- amorphous phase of InGaZnO₄ (3 K/ps quench), O atom (bonded to 1 In, 1 Ga and 2 Zn; 2.92 Å from the defect) at an O vacancy (charge +2; the missing O was bonded to 1 In, 1 Ga and 2 Zn; nearest metals Zn at 2.1 Å, Zn at 2.2 Å, Ga at 2.2 Å, In at 2.3 Å and Ga at 2.9 Å): LAK on r2SCAN geometries (remark: such values missed their lab check; a learned potential made the glass) NQCC C_Q for ¹⁷O 2.86 MHz